Simulation summary

Ba4S2Sb (space group Cmcm, No. 63), (010) face, 14.6 Å film; r2SCAN+D4; work function Φ: 2.20 eV
Co2NiTa (space group I-4m2, No. 119), (100) face, 3.6 Å film; DFT-PBEsol; work function Φ: 4.36 eV